Computed values

Task: estimate the MACE-MPA-0 (machine-learned potential) result for La2TiMn3B4 (C222).
Answer: Debye temperature (elastic) 348.3 K

Task: estimate the GGA-PBEsol result for Cd2Ge2PAs3 (C2).
Answer: Debye temperature (elastic) 274.1 K

Q: What does r²SCAN give for FrK2Ag2AuBi2 (C2/m)?
A: The Debye temperature (elastic) is 126.2 K.

Task: estimate the PET-OMat-S (machine-learned potential) result for CrPdPt3 (Cm).
Answer: Debye temperature (elastic) 295.2 K